Q: What does PBEsol give for U2Ta (space group P6/mmm, hexagonal)?
A: The density of states within about 0.2 eV of the Fermi level is 1.483 states/eV per atom, the mean Fermi velocity is 2.184 10⁵ m/s, the shear modulus (Hill average) is 130.1 GPa, the Young's modulus (Hill average) is 311.5 GPa, the elastic constant C11 is 347.6 GPa and the elastic constant C12 is 104.0 GPa.

Q: What does LAK give for rhombohedral perovskite LaCuO3?
A: The density of states within about 0.4 eV of the Fermi level is 0.239 states/eV per atom.

Task: estimate the sX-LDA result for Pb2SnSiAs4 (space group I-4, tetragonal).
Answer: calculated smallest direct gap 0.503 eV

Task: estimate the PBEsol result for RuFeZn4 (space group Pmmm, orthorhombic).
Answer: volume 13.0 Å³/atom

Q: What does PBEsol give for Ti3Ru2Cu (space group P4/mmm, tetragonal) (ε = +2.4% along [001], all other strain components zero)?
A: The density of states within about 0.2 eV of the Fermi level is 0.706 states/eV per atom, the energy relative to the unstrained cell is 5.637 meV/atom and the uniaxial stress, positive in tension is 5.666 GPa.

Q: What does PBEsol give for LaSn2BiO6 (space group R-3, rhombohedral) ([11-20] axis strained uniaxially by +1.5%)?
A: The energy relative to the unstrained cell is 0.577 meV/atom and the uniaxial stress, positive in tension is 0.880 GPa.

Task: estimate the MS-PBEl result for ZrNi2As2 (space group I4/mmm) (on the lattice of ZrNi2P2).
Answer: calculated band gap 0.00 eV

Q: What does r2SCAN give for Ti4InN2S (space group P-6m2, hexagonal) (under biaxial strain of +1.2% in the (11-20) plane)?
A: The volume is 13.5 Å³/atom.

Q: What does HSE06 give for TiNiAl3 (space group P3m1, trigonal) (remark: doubtful: it includes the strain energy of another functional's geometry)?
A: The energy of formation is -0.32 eV/atom.

Q: What does LDA give for Ca2MnI6 (space group P-31m, trigonal)?
A: The net moment is 0.56 μB/atom.

Q: What does DD-RSH-CAM give for Cu2ZnCdGa2S6 (space group P1, triclinic) (under biaxial strain of -2.4% in the (001) plane)?
A: The calculated smallest direct gap is 2.252 eV.

Task: estimate the r²SCAN+D3(BJ) result for Li2IrBr2Cl4 (space group P-1, triclinic) (under biaxial strain of -1% in the (001) plane).
Answer: longest distance from Br to its first shell of neighbours 2.709 Å and strain normal to the (001) plane 0.608 %

Q: What does PBEsol give for CdSiN2 (space group I-42d, tetragonal) (under biaxial strain of -2.4% in the (001) plane)?
A: The hole mass (harmonic mean over directions) is 1.002 m_e, the energy relative to the unstrained cell is 9.689 meV/atom and the mean in-plane stress, positive in tension is -5.583 GPa.

Task: estimate the SOGGA11 result for CdHg3ZnTe5 (space group R3m, rhombohedral).
Answer: volume 37.1 Å³/atom

Q: What does PBEsol give for Cs2NaRhF6 (space group Fm-3m, cubic)?
A: The volume is 16.5 Å³/atom.

Task: estimate the rev-vdW-DF2 result for Cr2Se2ClI (space group Pmm2, orthorhombic) (under biaxial strain of +1% in the (001) plane).
Answer: volume 24.4 Å³/atom

Q: What does vdW-DF2 give for FeSCl7 (space group P1, triclinic)?
A: The net moment is 0.56 μB/atom.

Task: estimate the HSE06 result for MnCo2PtNi4 (space group P4/mmm, tetragonal).
Answer: net moment 1.49 μB/atom

Q: What does optB88-vdW give for Mn6CO2 (space group P-31m, trigonal) (P = 10 GPa)?
A: The net moment is 1.35 μB/atom.

Q: What does r2SCAN give for SrPb2Te3 (space group P-3m1)?
A: The calculated smallest direct gap is 1.574 eV.

Q: What does RPA@PBEsol give for RhCo3 (space group P-6m2, hexagonal) (remark: doubtful: it includes the strain energy of another functional's geometry)?
A: The energy of formation is 0.02 eV/atom.

Task: estimate the RPA@r²SCAN result for TcAgF6 (space group R-3, rhombohedral).
Answer: energy of formation -1.75 eV/atom

Task: estimate the PBEsol result for Ti3Fe2Ag (space group P4/mmm).
Answer: energy of formation -0.30 eV/atom

Task: estimate the r²SCAN+D3(BJ) result for Sn3ZrS4Se4 (space group P2/m, monoclinic).
Answer: mean distance from the Zr site to its 6 nearest neighbours 2.660 Å